Computed values

r²SCAN+rVV10 run on ZrO2 in the amorphous state, one H2 molecule (remark: not checked against measurements; a learned potential made the glass; for the intact gas, which may also react with the glass) finished: energy of solution at the energetically preferred site (w.r.t. the free gas, negative means bound, median of 5 model cells) = 0.08 eV, energy of solution from the free gas into the most stable site, zero-point energy included (negative if bound, median of 5 simulation cells) = 0.22 eV
r²SCAN+rVV10 run on fluorine-doped silicate glass (SiOF) with 7 at% F (Si36F8O68 supercell), one NO molecule (remark: not checked against measurements; the glass is a bond-switching model; the search can miss sites where the gas takes an electron or reacts) finished: energy of solution at the energetically preferred site (w.r.t. the free gas, negative means bound, median of 5 model cells) = -0.33 eV, energy of solution from the free gas into the most stable site, zero-point energy included (negative if bound, median of 5 simulation cells) = -0.30 eV
r²SCAN+rVV10 run on Si27C18O45H54 model of organosilicate glass (SiCOH) with a methyl-to-silicon ratio of 2:3, one NO molecule (remark: not checked against measurements; the glass is a bond-switching model; the search can miss sites where the gas takes an electron or reacts; in some cells a structure isn't fully relaxed) finished: energy of solution at the energetically preferred site (w.r.t. the free gas, negative means bound, median of 5 model cells) = -0.31 eV, energy of solution from the free gas into the most stable site, zero-point energy included (negative if bound, median of 5 simulation cells) = -0.28 eV
r²SCAN+rVV10 run on Ta3N5 in the amorphous state, one H2O molecule (remark: not checked against measurements; a learned potential made the glass; for the intact gas, which may also react with the glass) finished: energy of solution at the energetically preferred site (w.r.t. the free gas, negative means bound, median of 5 model cells) = -0.64 eV, energy of solution from the free gas into the most stable site, zero-point energy included (negative if bound, median of 5 simulation cells) = -0.54 eV
r²SCAN on r²SCAN+rVV10 geometries run on low-density amorphous SiO2 network, one Ne atom (remark: not checked against measurements; the glass is a bond-switching model) finished: energy of solution at the energetically preferred site (w.r.t. the free gas, negative means bound, median of 5 model cells) = -0.05 eV
r²SCAN+rVV10 run on Si46N32C26H28 model of a-SiCN:H at 21 at% H, one Xe atom (remark: not checked against measurements; the glass is a bond-switching model; in some cells counted from a lower form of the glass) finished: energy of solution at the energetically preferred site (w.r.t. the free gas, negative means bound, median of 5 model cells) = -0.20 eV, energy of solution from the free gas into the most stable site, zero-point energy included (negative if bound, median of 5 simulation cells) = -0.19 eV
r²SCAN+rVV10 run on Si36N22C28H54 model of a-SiCN:H at 39 at% H, one Cl2 molecule (remark: not checked against measurements; the glass is a bond-switching model; for the intact gas, which may also react with the glass; in some cells the gas is partly an ion, which semilocal DFT favours) finished: energy of solution at the energetically preferred site (w.r.t. the free gas, negative means bound, median of 5 model cells) = -0.47 eV, energy of solution from the free gas into the most stable site, zero-point energy included (negative if bound, median of 5 simulation cells) = -0.45 eV
r²SCAN on r²SCAN+rVV10 geometries run on borophosphosilicate glass (Si28B6P4O75, B:P:Si = 3:2:14), one H2 molecule (remark: not checked against measurements; the glass is a bond-switching model) finished: energy of solution at the energetically preferred site (w.r.t. the free gas, negative means bound, median of 5 model cells) = -0.05 eV